Computed values

formula  space group  case  method  remark  surface energy [J/m2]
InSnBr3  R3c  (11-20) surface, 11.9 Å film  GGA-PBEsol  doubtful: the cells may differ in a second way, such as a distortion that only some of them made, so their differences needn't come from the stated change  0.10
MoO2  Fm-3m  (111) surface, 8.5 Å film  r²SCAN  doubtful: two programs disagree under PBEsol  1.26